Computed values

When Zr2VW in R-3m is calculated with DFT-r2SCAN, the formation energy is 0.1 eV per atom. We ran PET-OMat-S (machine-learned potential) on OsTeSe in Pmn2_1 and found that its formation energy is -0.1 eV per atom. We ran PET-OMat-S (machine-learned potential) on CsLiCdTeSe in C222_1 and found that its formation energy is -1.0 eV per atom. We ran DFT-HSE06 on Ca2PdH4 in I4/mmm (remark: doubtful: it includes the strain energy of another functional's geometry) and found that its formation energy is -0.6 eV per atom. We ran rVV10 on Li2ReCl6 in R-3 and found that its formation energy is -1.4 eV per atom. When lead metaniobate (PbNb2O6) in C2/m is calculated with TM (remark: doubtful: it includes the strain energy of another functional's geometry), the formation energy is -2.4 eV per atom. We ran DFT-r2SCAN on CdTlSbTe in R3m and found that its formation energy is -0.2 eV per atom. We ran r²SCAN-L on ScCuSi in P6_3/mmc and found that its formation energy is -0.6 eV per atom. When Hf2NbTiN4 in Pmm2 is calculated with SevenNet-0 (machine-learned potential), the formation energy is -1.6 eV per atom. When SnTaS3Se in P3m1 is calculated with DFT (LDA), the formation energy is -0.7 eV per atom. When HgPb3S4 in P-43m is calculated with DFT (LDA), the formation energy is -0.3 eV per atom. We ran DFT-PBEsol on Ni2SnO4 in Fd-3m (remark: not the ground state) and found that its formation energy is -1.0 eV per atom. We ran DFT-HSE06 on CdPb3S3Se in R3m and found that its formation energy is -0.5 eV per atom. We ran DFT (LDA) on HfMnRuRh in F-43m and found that its formation energy is -0.3 eV per atom. When Ti2NbC in C2/m is calculated with MS-B86bl, the formation energy is -0.4 eV per atom. We ran DFT-PBEsol on Rb4Au2HCl in P2/m and found that its formation energy is -0.5 eV per atom. We ran rVV10 on ZnLaPt in P4/nmm and found that its formation energy is -0.9 eV per atom. We ran PET-OMat-S (machine-learned potential) on Fe4Si3Ge in Im-3m and found that its formation energy is -0.3 eV per atom. When HfNb3Ga2N2 in P3m1 is calculated with DFT-PBEsol, the formation energy is -0.9 eV per atom. When La3Al2 in Immm is calculated with DFT-HSE06, the formation energy is -0.4 eV per atom. When Sc4Si3 in I-43d is calculated with SG4, the formation energy is -0.8 eV per atom. When GaAl3N2P2 in P3m1 is calculated with TM, the formation energy is -0.5 eV per atom. When MgSnPSb in I2_12_12_1 is calculated with DFT-PBEsol, the formation energy is -0.2 eV per atom. We ran DFT (LDA) on Ca2CdO3 in Immm and found that its formation energy is -2.3 eV per atom.